PBEsol gives CSn9 in I-4, no. 82 a DOS within ~0.2 eV of EF of 0.040 states/eV per atom.